Compound & Method & Remark & Result \\
\hline
ZnCN₂ (110) [I-42d] covered by CoAsS (120) [Pca2₁] & r²SCAN+rVV10 & - & ideal work of separation 0.61 J/m^2; shortest nearest-neighbour distance across the interface 2.01 Å; interface dipole Δ -0.88 eV \\
Zr₂Se (010) [Pnnm] covered by MoTe₂ (001) [P2₁/m] & r²SCAN+rVV10 & - & ideal work of separation 1.61 J/m^2; shortest nearest-neighbour distance across the interface 2.90 Å; work function of MoTe₂ minus that of Zr₂Se 0.98 eV \\
VNi₃/Si (001) & r²SCAN with HSE06 band edges & this method failed its lab check & n-SBH 0.60 eV; p-SBH 0.52 eV \\
Ta₆S (001) [C2/c] covered by Ca (111) [Fm-3m] & r²SCAN+rVV10 & - & shortest nearest-neighbour distance across the interface 3.01 Å \\
SiO₂ covered by BaPt & DFT (r2SCAN) & a learned potential made the glass & WF_eff 2.856 eV; work function of the metal surface exposed by separating the interface 2.245 eV \\
Tl₂O (0001) [R-3m] covered by C (100) [Fd-3m] & r²SCAN+rVV10 & - & shortest nearest-neighbour distance across the interface 2.29 Å \\
1L WS₂ channel with a Dy₀.₆Al₀.₄O₁.₅ dielectric & dielectric-dependent PBE0 & a learned potential made the glass; this method failed its lab check; 4f levels left out & calculated gate dielectric bandgap 6.257 eV \\
1L InSe covered by SrF₂ (111) [Fm-3m] & r²SCAN+rVV10 & this method missed its lab check & out-of-plane electronic dielectric constant of the film 2.18 \\
amorphous Si0.6Ba0.4O1.6 on Si3Ge & DFT (r2SCAN) & a learned potential made the glass; this method failed its lab check & gate dielectric density 3.674 g/cm³; optical dielectric constant of the insulator 2.572 \\
ZrGa/AlGaAs₂ (001) & r²SCAN with HSE06 band edges & this method failed its lab check & n-SBH 0.48 eV; p-SBH 1.26 eV \\
AgZn/c-BN (001) & DFT (r2SCAN) & - & interfacial energy 4.63 J/m^2 \\
I4/mmm MoSi2(001) on R3m InGaZnO4(11-20) & r²SCAN+rVV10 with HSE06 band edges & this method failed a lab check: a barrier's change between two metals on one substrate & n-SBH -0.24 eV; p-SBH 3.22 eV \\
LaZn5 on GaAs(001) & r²SCAN with HSE06 band edges & this method failed its lab check & n-SBH 0.27 eV; p-SBH 0.96 eV \\
Ni (111) bonded to LaB₆ (111) & r²SCAN+rVV10 & this method failed its lab check & ideal work of separation 2.89 J/m^2; min(W_sep, 2γ_metal) 2.89 J/m^2; Young contact angle θY 80 ° \\
CdSe (110) [F-43m] on an InGaAs₂ (100) [P-4m2] [zincblende (110)] substrate, fit 3 & r²SCAN+rVV10 & this method missed its lab check & valence band step from InGaAs₂ to CdSe -0.94 eV; conduction band step from InGaAs₂ to CdSe -0.25 eV \\
Hf (0001) bonded to CoSi (001) & r²SCAN+rVV10 & this method failed its lab check & ideal work of separation 4.37 J/m^2; min(W_sep, 2γ_metal) 4.33 J/m^2 \\